DFT results

Q: What does DFT (r2SCAN) give for the (10-10) surface of ZrTiInN (P-3m1)?
A: The surface energy σ is 1.4 J m-2.

Q: What does DFT (r2SCAN) give for a (10-10) slab of 14H-silicon carbide (remark: may be polar)?
A: The surface energy σ is 3.8 J m-2.
Experiment gives SiC (phase not stated) a mean surface energy of 2.8 J/m² (ceramic).

Q: What does DFT (r2SCAN) give for a (10-10) slab of pentacopper silicide (P-62m, hexagonal)?
A: The surface energy σ is 1.5 J m-2.

Task: estimate the DFT (r2SCAN) result for a (31-1) slab of Mn₃In₂Cl₈ (C2/m, monoclinic).
Answer: surface energy σ 0.1 J m-2

Q: What does r2SCAN+rVV10 give for a (102) slab of CuInSiTe₄ (I-4, tetragonal)?
A: The surface energy σ is 0.5 J m-2.

Q: What does DFT (r2SCAN) give for a (001) slab of SrNi₂As₂ (I4/mmm, tetragonal) (no spin)?
A: The surface energy σ is 0.9 J m-2.

Task: estimate the DFT (r2SCAN) result for a (011) slab of magnesium sulfate (Cmcm, orthorhombic).
Answer: surface energy σ 0.6 J m-2

Q: What does DFT (r2SCAN) give for the (010) surface of Cu2ZnGeSe2S2 (Pmn21)?
A: The surface energy σ is 0.2 J m-2.

Q: What does DFT (r2SCAN) give for a (210) slab of Ca₄SeS₃ (Pm-3m, cubic)?
A: The surface energy σ is 0.8 J m-2.

Task: estimate the DFT (r2SCAN) result for the (100) surface of CaNbO4 (P21/c) (remark: may be polar).
Answer: surface energy σ 0.9 J m-2

Task: estimate the DFT (r2SCAN) result for a (110) slab of Sc₃TaRu₄ (Im-3m, cubic).
Answer: surface energy σ 2.3 J m-2

Task: estimate the DFT (r2SCAN) result for a (021) slab of Cu₃AsSeS₃ (Cm, monoclinic).
Answer: surface energy σ 0.3 J m-2